DFT results

With r2SCAN+SOC, we obtain for WCuAl2 in I4/mmm a density of electronic states g(E) within roughly 0.2 eV on either side of the Fermi level of 0.946 states/eV per atom and an average Fermi velocity of 2.108 10⁵ m/s. Calculations on monoclinic Cs₂Li₃I₅ in C2/m (at p = 8 GPa) with GGA-PBEsol yield a lowest optical phonon frequency at Γ (imaginary shown as negative) of 36.19 cm-1, an average high-frequency dielectric constant of 4.397 and a static refractive index n(0) averaged over directions of 2.097. With MACE-MPA-0 (machine-learned potential), we obtain for tetragonal Ru₂Si in I4/mmm (using the Pt₂Si cell parameters) (remark: doubtful) a lowest optical phonon frequency at Γ (imaginary shown as negative) of 118.5 cm-1. Calculations on tetragonal Ag₂HgGeS₄ in I4̄2m (biaxially strained by -1% in the (001) plane) with mBEEF yield an E(ε) − E(0) of 1.080 meV per atom and an average in-plane normal stress (+ tensile, − compressive) of -0.664 GPa. Calculations on hexagonal W₂TiMoTe₈ in P6̄m2 (uniaxial [112̄0] strain of +1.5%) with r2SCAN+rVV10 yield a c-axis length of 28.16 angstrom, a mass density of 8.028 g/cm3, an average nearest-neighbor distance of 2.733 angstrom, a shortest center-to-vertex distance in the Te coordination polyhedron of 2.725 angstrom, a longest Te bond length in the first coordination shell of 2.755 angstrom and a mean strain normal to the load axis of -0.353 %. With GAM, we obtain for trigonal In₃AlAs₂Sb₂ in P3m1 (at p = 6 GPa) a mean atomic volume of 29.1 Å³/atom. Calculations on ScMnRhPt in F-43m with WC yield a total magnetic moment per atom of 1.16 μB per atom. With r²SCAN, we obtain for rhombohedral Co₃NiSi₄ in R3 a calculated band gap Eg of 0.00 eV.